Calculated properties

KGa(SeO3)2 (Pnma) (absolute temperature 600 K) was studied in r2SCAN meta-GGA, where its wavenumber below which modes carry 50% of the heat in a polycrystal with 100 nm grains equals 61 cm-1 and its wavenumber below which modes carry 90% of the heat in a polycrystal with 100 nm grains equals 200 cm-1.
GaAlO3 (Pna21) was studied in r2SCAN meta-GGA, where its square root of the per-axis mean-square displacement (MSD) of Ga at 298 K equals 0.060 angstrom, its square root of the per-axis mean-square displacement (MSD) of Al at 298 K equals 0.064 angstrom and its square root of the per-axis mean-square displacement (MSD) of O at 298 K equals 0.070 angstrom.
Within HSE06+SOC, BiRuSe (P21/c) is found to have an intrinsic S at T = 600 K (DOS scattering model) of -43 μV K⁻¹ and an intrinsic S at T = 900 K (DOS scattering model) of -134 μV K⁻¹.
Within r2SCAN meta-GGA, CsAgSe4 (P212121) is found to have a Frohlich parameter (hole) of 2.2 and an electron Fröhlich coupling constant of 1.7.
Within r2SCAN meta-GGA, MgTa2O6 (P321) is found to have an electron polaron coupling constant α of 4.41, a conduction-band polaron binding energy of 393 meV and an averaged LO-phonon energy E_LO of 83 meV.
Within HSE06+SOC, Cu2MgSiTeSe3 (Cm) is found to have a Seebeck coefficient at zero doping and T = 900 K of -551 μV K⁻¹.
Within r2SCAN+U and HSE06, Gd2Ni2O5 (P4/mmm) (remark: has imaginary modes) is found to have an ion-clamped dielectric constant of 5.55, a refractive index n of 2.36, a double refraction of 0.104, a R (below E_g) of 0.163, an electronic polarizability α_e of 14.9 Å³ per formula unit and a highest polar LO phonon frequency of 736 cm-1.
AgBiIn4S8 (R3m) was studied in r2SCAN meta-GGA, where its ΔE_f equals -0.64 eV per atom.
Sn(NH2)2F2 (C2/m) was studied in r2SCAN+rVV10 and r2SCAN, where its electron polaron coupling constant α equals 2.22, its conduction-band polaron binding energy equals 108 meV, its e⁻ polaron eff. mass equals 0.65 m_0, its Frohlich coupling strength for holes equals 4.72, its E_b (hole polaron) equals 251 meV and its averaged LO-phonon energy E_LO equals 47 meV.
Within r2SCAN+rVV10, defect chalcopyrite HgGa2Se4 is found to have an E above hull of 0.0 meV atom⁻¹, a cohesive energy per atom of 3.11 eV per atom, a calculated density of 6.10 g cm⁻³ and a formation enthalpy with spin-orbit coupling of -0.599 eV per atom. Experiment gives it a density of 6.18 g/cm³ (defect chalcopyrite).
Within PBEsol+U, Na2Cu2(P2O7)F2 (C2/c) is found to have a static dielectric constant ε_0 of 7.9.
Mg(BF4)2 (C2/m) was studied in r2SCAN+rVV10, where its constant-volume specific heat (Cv, 298 K) equals 0.937 J/(g K).
Within r2SCAN meta-GGA, SrCaSn2O6 (Pmn21) is found to have a highest polar LO phonon frequency of 741 cm-1.
Within r2SCAN meta-GGA, CdS (P63mc) is found to have a hole Fröhlich polaron binding energy of 48 meV and an electron polaron binding energy (Fröhlich model) of 20 meV.
MoSeS (P-6m2) was studied in r2SCAN and r2SCAN+rVV10, where its n (E ⊥ c) equals 3.940 and its refractive index for polarisation parallel to the c-axis equals 2.524.
Within r2SCAN+SOC, electron carriers in ZnGeO3 ilmenite is found to have a Seebeck coefficient S at T = 600 K and doping concentration 1e+18 cm⁻³ of -411 μV K⁻¹, a Seebeck coefficient S at T = 600 K and doping concentration 1e+19 cm⁻³ of -220 μV K⁻¹ and a Seebeck coefficient S at T = 600 K and doping concentration 1e+20 cm⁻³ of -74 μV K⁻¹.
Within HSE06+SOC, TiS3 (Cmcm) is found to have a ratio of a-axis electrical conductivity to relaxation time at 600 K without doping of 0.00036 ×10¹⁸ per Ω m s, a ratio of a-axis electrical conductivity to relaxation time at 900 K without doping of 0.015 ×10¹⁸ per Ω m s, an undoped electrical conductivity over relaxation time along the b axis at 600 K of 6.9e-05 ×10¹⁸ per Ω m s, an undoped electrical conductivity over relaxation time along the b axis at 900 K of 0.0026 ×10¹⁸ per Ω m s, an undoped electrical conductivity over relaxation time along the c axis at 600 K of 0.00049 ×10¹⁸ per Ω m s and an undoped electrical conductivity over relaxation time along the c axis at 900 K of 0.025 ×10¹⁸ per Ω m s.
Within r2SCAN+SOC, electron carriers in C4H5ON2I (P-1) is found to have a Seebeck coefficient S at T = 600 K and doping concentration 1e+18 cm⁻³ of -730 μV K⁻¹, a Seebeck coefficient S at T = 600 K and doping concentration 1e+19 cm⁻³ of -532 μV K⁻¹, a Seebeck coefficient S at T = 600 K and doping concentration 1e+20 cm⁻³ of -334 μV K⁻¹ and a Seebeck coefficient S at T = 600 K and doping concentration 1e+21 cm⁻³ of -138 μV K⁻¹.
Within r2SCAN meta-GGA, Ti5VC6 (C2/m) is found to have a frequency-pressure slope of the highest phonon mode of 3.0 cm-1/GPa, a −∂ln ν/∂ln V for the topmost phonon mode of 1.11, a lowest mode Grüneisen parameter γ_i, excluding modes below 50 cm-1 of 1.11 and a B_0 of 273 GPa.
Within r2SCAN+U and HSE06, calcite-type NiCO3 is found to have a frequency ω of the strongest infrared-active mode of 1415 cm-1, a band strength A of the most intense IR absorption of 3134 km/mol, a total infrared intensity of 3841 km/mol and a highest polar LO phonon frequency of 1581 cm-1.
CdBeO2 (Pna21) was studied in r2SCAN meta-GGA, where its average self-force constant of Cd equals 159 N/m, its average self-force constant of Be equals 224 N/m and its average self-force constant of O equals 225 N/m.
Ni2PdTiO6 (R3) was studied in r2SCAN+U, where its average self-force constant of Ni equals 203 N/m, its average self-force constant of Pd equals 551 N/m, its average self-force constant of Ti equals 269 N/m and its average self-force constant of O equals 210 N/m.
Within r2SCAN meta-GGA, CaGa2O4 (Pna21) is found to have a static dielectric constant ε_0 of 11.6. Experimentally, CaGa2O4 (phase not stated) has a static permittivity of 10.6 (ceramic, microwave frequency, sintered at 1275 C).
BiScO3 (R3m) was studied in r2SCAN meta-GGA (remark: signs depend on the cell's orientation), where its e15 coefficient equals 1.65 C/m2, its e22 coefficient equals -0.49 C/m2, its e31 coefficient equals 1.21 C/m2 and its e33 coefficient equals 1.13 C/m2.